First-principles data

| formula | system | functional | remark | result |
|---|---|---|---|---|
| clean m-ZrO2(-111) | surface Zr atom (bonded to 6 O, and to F of the adsorbate; 1.4 Å below the adsorbate-free surface's top heavy atom) beside intact adsorbed hexafluoroacetylacetone (enol), θ = 0.75 nm⁻² | r2SCAN ΔSCF on r2SCAN+rVV10 geometries | its lab check passed, but had no case like this; at best metastable, as a reacted form is lower; less sure for a transition metal in a compound | Zr 3d5/2 CLS relative to the substrate component 0.16 eV; Zr 3d5/2 core-level shift excluding final-state screening, relative to the same line of the substrate 0.10 eV; final-state term of ΔE_B(Zr 3d5/2) relative to the substrate peak 0.06 eV |
| α-cristobalite SiO2(101) with 4.9 single silanols per nm² | Zr atom (in Cl2HOZr; bonded to O and 2 Cl, and to 2 O of the surface) of the adsorbed product of the step O-ZrCl3* + H2O → O-ZrCl2(OH)* + HCl (earlier: ZrCl4 binds at O-H and loses Cl as HCl), coverage 0.61 per nm² | HSE06 ΔSCF on r2SCAN+rVV10 geometries | not checked against measurements; the product may have lower forms; less sure for a transition metal in a compound | ΔBE(Zr 3d5/2) vs. gas-phase ZrCl4 (reference Zr bonded to 4 Cl) -1.37 eV |